Computed values

chalcopyrite AlInAs2 [I-42d, tetragonal], Sn-for-In substitution (Sn(In)) | HSE06 (remark: further charges may be stable) | transition level above valence band (+1/0): 1.64 eV | transition level below conduction band (+1/0): 0.00 eV
Co2Fe0.25Ta0.75Ga [Fm-3m, cubic], random solid solution | r2SCAN | formation energy: -0.3 eV/atom
C-type Y2O3, Hf-for-Y substitution (Hf(Y)) | HSE06 | net spin moment (charge +1): 0 μB | net spin moment (charge 0): 1 μB | net spin moment (charge -1): 0 μB
SnHgAg2Te2S2 [C2, monoclinic], vacant Hg site (Va(Hg)) | r²SCAN+rVV10 with HSE06 band edges | zero phonon line (electron capture at charge -1): 0.34 eV | relaxation energy (electron capture at charge -1): 0.15 eV | mean phonon energy (electron capture at charge -1): 16 meV | lower bound on the Huang Rhys factor (electron capture at charge -1): 9.3 | classical barrier to nonradiative capture (electron capture at charge -1): 0.06 eV
IrSr3LiO6(001) slab [C2/c, monoclinic], terminated by Sr over O and, on the other side, terminated by O over LiSr | r2SCAN | mean surface energy: 1.20 J/m² | mean tensile surface stress averaged over directions: -0.2 N/m
Mg2TeSe [I-42d, tetragonal], vacant Mg site (Va(Mg)) | r²SCAN+rVV10 with HSE06 band edges | transition level above valence band (+2/0): 0.72 eV | transition level below conduction band (+2/0): 2.54 eV | transition level above valence band (-1/-2): 1.94 eV | transition level below conduction band (-1/-2): 1.33 eV
RhSbSe [P213], Sb vacancy | r²SCAN with HSE06 band edges | transition level above valence band (+1/0): 0.63 eV | transition level below conduction band (+1/0): 0.56 eV | transition level above valence band (0/-1): 0.85 eV | transition level below conduction band (0/-1): 0.34 eV | transition level above valence band (-1/-2): 0.94 eV | transition level below conduction band (-1/-2): 0.26 eV
ZnHgS2 [P-4m2, tetragonal], Li-for-Zn substitution (Li(Zn)), at the chemical potential limit most favorable to the defect | r²SCAN with HSE06 band edges (remark: further charges may be stable) | formation energy with Fermi level in mid gap: 0.18 eV
ZnHgMg2S4 [I-42m, tetragonal], Mn-for-Mg substitution (Mn(Mg)) | r²SCAN with HSE06 band edges (remark: Its formation energy is below zero at every Fermi level, so either the crystal takes up this defect in bulk, or a competing phase that would limit it isn't listed) | emission width at 300 K (electron capture at charge +1): 0.36 eV
Cu3(AsO4)2 [P-1], (001) surface, ending in 2 O over Cu | r2SCAN | moment within spheres of topmost atoms (Cu): 0.63 μB
CuBiO2(010) slab [P21/m, monoclinic], terminated by CuBiO2 over CuBiO2 | r²SCAN+rVV10 | tensile surface stress averaged over directions: 0.0 N/m
2H-SnS2(0001) slab, terminated by S over Sn, from the bulk band edges | r²SCAN+rVV10 | electron affinity: 5.2 eV [experiment: SnS2 (P-3m1): electron affinity 4.16 eV (single crystal, 300 K, slight surface contamination, possible band bending, XPS and IPES)]